Calculated properties

When Hf on La's site next to a vacancy of O in hexagonal La2O3 [P-3m1] (charge 0, spin 1/2, on the O site with 4 La at a mean 2.39 Å, about Cs symmetry, nucleus: La with 7 O at 2.36 to 2.69 Å, 3.9 Å from the atom with the most spin, mean of 2 alike) is calculated with r2SCAN on HSE06 geometries (remark: hardly checked against measurements for such a metal; this charge is never the stable one; the orbital term is left out, and may be large; the isotropic part lacks core polarization), the ¹³⁹La isotropic hyperfine coupling constant is 7.24 MHz and the anisotropic ¹³⁹La hyperfine coupling constant b (A∥ = a + 2b) is 0.42 MHz.